Simulation summary

compound & case & theory & remark & C_Q (e²qQ/h) of ¹⁷O [MHz] \\
\hline
InGaZnO4 in a low-density amorphous state at 4.75 g/cm³ & O atom (bonded to 1 In and 2 Ga; to 2 In and 2 Ga without the defect; 3.39 Å from the defect) at an O vacancy holding one H (charge -1; as H on metal; the missing O was bonded to 1 In, 1 Ga and 1 Zn; nearest metals In at 2.0 Å, Zn at 2.0 Å, Ga at 2.0 Å, Ga at 3.0 Å and Zn at 3.7 Å) & HSE06 on r2SCAN geometries & such values missed their lab check; a learned potential made the glass; it may ionize in a larger cell; metals trap two of the electrons, and in HSE06 such forms are almost never as stable as charge +1 & 5.01 \\